Simulation summary

- Ce(CO3)F in P-62c: r²SCAN+U field gradient Vzz (C) 3.17 ×10²¹ V/m², field gradient's asymmetry (C) 0.06
- AuGe2SiP4 in Fmm2: DFT-r2SCAN unscreened plasma energy of free electrons 3.46 eV, least unscreened plasma energy over polarisations 1.52 eV, lowest plasmon 17.70 eV, sunlight absorbed by an opaque piece 57 %, daylight through a 10 nm film 32 %, width of hyperbolic range 0.66 eV